DFT results

Calculations on the Ti_Si defect in sinoite (Si2N2O) (charge -2, spin 1, about C1 symmetry, nucleus: O with 1 Si at 1.57 Å and 1 Ti at 1.91 Å, 1.91 Å from the atom with the most spin) with r2SCAN on HSE06 geometries (remark: this charge is never the stable one; the ground state is unsure; in a test radical the isotropic part was over 25% off the all-electron value) yield a Fermi contact hyperfine coupling a_iso of ¹⁷O of 3.94 MHz and a uniaxial hyperfine constant b of the oxygen-17 nucleus (A∥ = a + 2b) of 0.50 MHz.
With scalar-relativistic r2SCAN, we obtain for the K + Se system (two neutral atoms in free space) (lowest electronic state found, unrestricted calculation) a ⟨S²⟩(R = 0.5 Å) of 3.76, a ⟨S²⟩(R = 0.6 Å) of 3.76, a ⟨S²⟩(R = 0.7 Å) of 3.76, a ⟨S²⟩(R = 0.8 Å) of 0.75, a ⟨S²⟩(R = 0.9 Å) of 0.75 and a ⟨S²⟩(R = 1 Å) of 0.75.
Calculations on the reaction CH3C(CH3)N* + O* → CH3C(CH2)N* + OH* on Mo(111) with rev-vdW-DF2 yield a C-H separation at the saddle point for the dissociating bond of 1.45 Å, a H-O bond length in the transition state (forming bond) of 1.28 Å, an abs(ν_imag) at the TS, rigid slab of 1464 cm^-1, a net charge on the adsorbate at the saddle point (Bader partitioning) of -1.81 e and a zero-point energy correction to the forward activation energy of -0.13 eV.
Calculations on the N_O–Zr_Si complex in alpha-quartz SiO2 [P3221] (defect charge +1, C1 point symmetry) with RPBE at r2SCAN's lattice (remark: the structure may be metastable in r2SCAN) yield a N-O bond distance at the defect site of 1.480 Å.
Calculations on the gas-phase reaction Zr(NEtMe)4 + HF → ZrF(NEtMe)3 + HNEtMe with transition-state theory on PBE0-D3(BJ) (remark: not checked against measurements; the reactants first form a complex; the barrier from the reactants' complex may be much higher) yield a log10 k_eff (s⁻¹) per molecule at 100 Pa co-reactant pressure and 300 °C of 6.4 and a log10 k_eff (s⁻¹) per molecule at 100 Pa co-reactant pressure and 400 °C of 5.7.
Calculations on the solution-phase reaction Si(NH2)4 + H3PO4 → NH3 + Si(NH2)3(OP(O)(OH)2) with water as the solvent (in pure water, 1 M undissociated molecules, continuum solvation only) with PBE0-D3(BJ)/SMD//B3LYP-D4 (remark: checked against only a few measurements) yield a ΔG_rxn at 25 °C of -88.6 kJ/mol.
With ωB97M-V//PBE0-D3(BJ), we obtain for the gas-phase reaction AlMe2(Me-amd) → AlMe(Me-amd) + Me (Me-amd: N,N'-dimethylacetamidinato) (remark: not checked against measurements) a bond dissociation enthalpy at 298 K of 370.6 kJ/mol, a ΔG_r at 298 K and 1 bar of 323 kJ/mol, a ΔG_r at 500 K and 1 bar of 289 kJ/mol and a ΔG_r at 700 K and 1 bar of 256 kJ/mol.
Calculations on an O atom (bonded to 1 In and 3 Zn at 1.94 to 2.08 Å) in In-Ga-Zn oxide (amorphous, 1:1:2 metal atomic ratio) (melt-quench model no. 4, without defects) with r²SCAN (remark: such values missed their lab check; a learned potential made the glass) yield an oxygen-17 quadrupolar coupling C_Q of -2.24 MHz and an electric field gradient asymmetry parameter of 0.84.